DFT results

Hf3NZn3 [No. 227], Y at the Hf position (YHf), substituted fraction x = 1/12
functional: HSE
remark: doubtful: the average over energy may be far from the value at the Fermi level itself, and can even change the other way
density of electronic states g(E) within roughly 0.4 eV on either side of the Fermi level: 0.478 states/eV per atom

Al2Y8Zn [No. 12]
functional: MS-PBEl
density of electronic states g(E) within roughly 0.4 eV on either side of the Fermi level: 1.001 states/eV per atom

NaBi2NbO6 [P21/c], (010) surface, 12.1 Å film
functional: GGA-PBEsol
surface energy per unit area: 0.5 J m⁻²

(110)-oriented Al3Mn4Ta surface [No. 123], slab thickness = 8.5 Å
functional: r²SCAN+rVV10
work function: 4.7 eV

AlMo3NbW [No. 8]
functional: HSE12s
density of electronic states g(E) within roughly 0.4 eV on either side of the Fermi level: 0.524 states/eV per atom
ΔH_mix relative to Mo4WAl (C2/m) and Nb4WAl (C2/m): -4.395 meV per atom

(010)-oriented Hf2IrPd surface [No. 63], slab thickness = 9.6 Å
functional: N12
work function: 3.5 eV

(100)-oriented FMnO3Sr2 surface [No. 129], slab thickness = 3.8 Å
functional: HSE12s
remark: not the ground state
electron affinity: 2.9 eV

RuO3 [P6322], (11-20) surface, 11.8 Å film
functional: HSE12
remark: doubtful: it includes the strain energy of another functional's geometry
surface energy per unit area: 0.0 J m⁻²

(100)-oriented AlCsSe2 surface [No. 15], slab thickness = 10.6 Å
functional: GGA-PBEsol
electron affinity: 2.5 eV

CdHg4Te8Zn3 [No. 35], Cu at the Zn position (CuZn) (site 2 of 2), substituted fraction x = 1/6
functional: HSE
calculated maximum gap around the Fermi energy: 0.769 eV
calculated occupied-unoccupied gap: 0.000 eV

Y2Au2Pb, (100) film, about 8 Å thick, with Ag for the outermost Au
functional: GGA-PBEsol
⟨dNN⟩: 2.911 angstrom
thickness excluding van der Waals radii: 6.241 angstrom
nearest-neighbour separation between a substitutional atom and the host film: 2.864 angstrom

AlAuLiSc [No. 216]
functional: GGA-PBEsol
lowest optical-branch frequency at the BZ center (negative for an imaginary mode): 176.4 cm⁻¹
average high-frequency dielectric constant: 19.59
isotropically averaged refractive index n(λ → ∞): 4.426
refractive index difference ne − no: 0.000

V6CrGa [Pm-3]
functional: r²SCAN
density of electronic states g(E) within roughly 0.4 eV on either side of the Fermi level: 1.018 states/eV per atom
Voigt–Reuss–Hill shear modulus: 80.41 GPa
Hill-averaged Young's modulus: 212.5 GPa
elastic stiffness c11: 324.0 GPa
elastic stiffness c12: 135.3 GPa
elastic stiffness c44: 72.28 GPa

Ge6NbVZr [No. 3]
functional: GGA-PBEsol
density of electronic states g(E) within roughly 0.4 eV on either side of the Fermi level: 0.354 states/eV per atom
ΔH_mix relative to Zr2VGe6 (C222) and Nb2VGe6 (C222): -4.331 meV per atom

Fe3Ni2Pt2 [No. 2]
functional: HSE
calculated energy band gap: 0.0 eV

AlO3Sn [No. 162]
functional: mBEEF
calculated minimum direct band gap: 2.559 eV

fluorite-type cobalt disilicide, Pt at the Si position (PtSi), substituted fraction x = 1/16
functional: HSE
substitution energy: 1.0 eV

(11-20)-oriented Hg3Te5Zn2 surface [No. 160], slab thickness = 9.0 Å
functional: HISS
remark: doubtful: it includes the strain energy of another functional's geometry
surface energy per unit area: 0.2 J m⁻²

chalcopyrite AgInS2 [I-42d], Al substituting for In, 1 in 8
functional: DSH
calculated maximum gap around the Fermi energy: 2.121 eV
calculated occupied-unoccupied gap: 2.121 eV
experiment: undoped AgInS2 (chalcopyrite, I-42d): band gap 1.9 eV (298 K, low-temperature form)

BiPdS [No. 198], Br at the S position (BrS), substituted fraction x = 1/8
functional: r²SCAN
substitution energy: 0.2 eV

L10 iron platinum, Zn at the Fe position (ZnFe), Zn doping level: 12.5%
functional: PBEsol+DMFT
maximum PM-phase persistent d-shell moment: 2.730 μB
highest instantaneous on-site magnetic moment of the d electrons: 2.914 μB

(001)-oriented Al2Ga5Zn4 surface [No. 12], slab thickness = 12.1 Å
functional: r²SCAN
remark: doubtful: it includes the strain energy of another functional's geometry
surface energy per unit area: 0.8 J m⁻²

Au2MgSc [No. 194], neutral Mg vacancy (VMg), 32-atom host supercell
functional: GGA-PBEsol
density of electronic states g(E) within roughly 0.4 eV on either side of the Fermi level: 0.583 states/eV per atom

ScAgP2O7 [C2], Si substituting for P, 1 in 6
functional: r²SCAN
substitution energy: -0.1 eV